Calculated properties

crystal  method  length of the Ge-Cl bond to the dissociating ligand before dissociation [Å]  sum of Wiberg-Mayer bond orders to the leaving ligand  relaxed bond force constant k$_{relaxed}$ for the bond that dissociates [N/m]  net charge on the dissociating ligand in the undissociated reactant from Bader analysis [e]  electronic dissociation energy to unrelaxed fragments [kJ/mol]
gas-phase reaction GeCl3(OH) → GeCl2(OH) + Cl  PBE0-D3(BJ)  2.121  0.88  264  -0.52  382
gas-phase reaction GeCl3(OEt) → GeCl2(OEt) + Cl  PBE0-D3(BJ)  2.125  0.87  261  -0.52  385
gas-phase reaction GeCl3 → GeCl2 + Cl  PBE0-D3(BJ)  2.149  0.96  230  -0.50  211
gas-phase reaction Ge(SiH3)Cl3 → Ge(SiH3)Cl2 + Cl  PBE0-D3(BJ)  2.142  0.88  243  -0.54  383